DFT results

Crystal & Functional & Remark & Mean bond length [Å] & Formation energy [eV/atom] \\
\hline
a-Al0.42Ba0.34B0.24O1.122N0.139 & r2SCAN+rVV10 & a learned potential made the glass & 2.276 & -2.885 \\
a-Si0.55B0.31Mg0.14O1.556N0.099 & r2SCAN+rVV10 & a learned potential made the glass & 1.634 & -2.697 \\
a-Si0.65Mg0.23B0.12O1.202N0.339 & r2SCAN+rVV10 & a learned potential made the glass & 1.750 & -2.438 \\
a-Si0.68Sr0.24B0.08O0.545N0.784 & r2SCAN+rVV10 & a learned potential made the glass & 2.031 & -1.895 \\
a-Si0.74Mg0.17B0.09O0.663N0.748 & r2SCAN+rVV10 & a learned potential made the glass & 1.761 & -1.880 \\
a-Si0.54Mg0.29Sr0.12B0.05O1.043N0.348 & r2SCAN+rVV10 & a learned potential made the glass & 1.968 & -2.529 \\
a-Si0.65Sr0.2B0.15O0.74N0.656 & r2SCAN+rVV10 & a learned potential made the glass & 1.978 & -2.069 \\